Calculated properties

Task: estimate the r2SCAN+rVV10 result for polar orthorhombic (Pca21) HfO2 with Sr on 6.25% of the cation sites and compensating vacancies on 3.12% of the O sites (clamped to the polar phase's (001) plane at 0% biaxial strain, in its own lowest orientation, one quasi-random Hf30Sr2O62 cell).
Answer: effective coordination number of strontium 6.1, mean interatomic distance from Sr to its bonded neighbors 2.446 Å, effective coordination number of hafnium 6.5, mean interatomic distance from Hf to its bonded neighbors 2.124 Å, effective coordination number of oxygen 3.3 and mean interatomic distance from O to its bonded neighbors 2.127 Å